Calculations on ordered MoTe1.5Se0.5 in P3m1, No. 156 with r2SCAN+rVV10 yield a net moment of 0.00 μB per atom.
Calculations on O3-NaScO2 with r2SCAN meta-GGA yield a net moment of 0.00 μB per atom.
Calculations on Ag16Zn8Si7O28(AsO4) in P1 with r2SCAN meta-GGA yield a net moment of 0.00 μB per atom.
With r2SCAN meta-GGA, we obtain for K5CuSb2 in R-3m, No. 166 a net moment of 0.00 μB per atom.
With r2SCAN meta-GGA, we obtain for Ba3SrSb2O9 in P-1, No. 2 a net moment of 0.00 μB per atom.
Calculations on Fe3Ni in Cmmm, No. 65 with r2SCAN meta-GGA yield a net moment of 2.21 μB per atom.
Calculations on Hf3V3N in Fd-3m, No. 227 with r2SCAN+rVV10 yield a net moment of 0.01 μB per atom.
Calculations on Mg4Rh7As6 in Im-3m, No. 229 with r2SCAN meta-GGA yield a net moment of 0.00 μB per atom.